Measurements on Ca (fcc, Fm-3m) find a bulk modulus of 17 GPa. We ran DFT-LDA on hcp Ca in P63/mmc and found that its K_0 is 20 GPa.

We ran r2SCAN meta-GGA on cubic RuTaLiSi in F-43m and found that its m_e* is 0.35 mₑ.

When orthorhombic ZrHf2N in Cmmm is calculated with HSE06 hybrid DFT (remark: without LO-TO splitting), the maximum zone-center phonon frequency (no LO-TO splitting) is 633 1/cm.

We ran HSE06 hybrid DFT on cubic AlSr3O in Pm-3m (constrained to the Sr3InO lattice) (remark: without LO-TO splitting) and found that its maximum zone-center phonon frequency (no LO-TO splitting) is 221 1/cm.